DFT results

formula; system; theory; remark; log10 rate constant (upper bound, cm3 molecule-1 s-1, 100 °C, high-P limit); log10 rate constant (upper bound, cm3 molecule-1 s-1, 200 °C, high-P limit); log10 rate constant (upper bound, cm3 molecule-1 s-1, 300 °C, high-P limit); log10 rate constant (upper bound, cm3 molecule-1 s-1, 400 °C, high-P limit)
exchange reaction ZnCl2(g) + Al(C2H5)3(g) → Zn(C2H5)Cl(g) + Al(C2H5)2Cl(g); -; collision theory for hard spheres 5 Å across; "not checked against measurements; no saddle was found, and the real rate may be far lower"; -9.6; -9.5; -9.5; -9.4
gas-phase reaction Al(CH3CH(CH3)O)(CH3)2 + B(OH)(OSiH3)2 → Al(OB(OSiH3)2)(CH3)2 + CH3CH(CH3)OH; "second reactant: a molecular model of boron's hydroxyl; surface modeled: silica"; collision-limit rate theory on CCSD(T)//ωB97X-D3(BJ); "not checked against measurements; no saddle was found, and the real rate may be far lower; the pair has a much lower bound form, so the molecule may stay on the site instead; the new group bends back onto the metal, which a surface may not allow"; -9.6; -9.6; -9.6; -9.6
gas-phase protolysis Ni(acac)2 + CH3OH → Ni(CH3O)(acac) + Hacac; Hacac: acetylacetone (enol), acac: acetylacetonate; collision-limit rate theory on ωB97M-V//ωB97X-D3(BJ); "this method missed its lab check on rates; no saddle was found, and the real rate may be far lower; a ground state's spin is unsure"; -22.9; -19.7; -17.6; -16.1
gas-phase reaction Hf(N(CH3)2)4 + SiH(NH2)3 → HfH(N(CH3)2)3 + Si(NH2)3(N(CH3)2); "second reactant: a molecular model of a hydride on nitride; surface modeled: silicon nitride"; collision-limit rate theory on r²SCAN-D4//ωB97X-D3(BJ); "not checked against measurements; no saddle was found, and the real rate may be far lower"; -13.9; -13.0; -12.4; -12.0
exchange reaction NbF5(g) + AlI3(g) → NbF4I(g) + AlFI2(g); -; collision-limit rate theory on PBE0-D3(BJ)//ωB97X-D3(BJ); "not checked against measurements; no saddle was found, and the real rate may be far lower"; -10.5; -10.1; -9.9; -9.8